First-principles data

Calculations on an O atom (bonded to 2 In, 1 Ga and 1 Zn; 3.60 Å from the defect) at interstitial H (charge +1; as a hydroxyl; nearest metals Zn at 2.3 Å, In at 2.5 Å, Zn at 2.6 Å, Ga at 2.6 Å and Zn at 2.8 Å) in am-InGaZnO4 with DFT-r2SCAN (remark: not checked against measurements; a learned potential made the glass; without the cell's charged background, about 0.2 eV higher per unit of positive charge; with the core hole its sign may differ) yield an O 1s binding energy shift in the initial-state approximation, relative to the O mean in the pristine film of 0.78 eV and a change in the atom's initial-state O 1s binding energy on introducing the defect of 0.85 eV.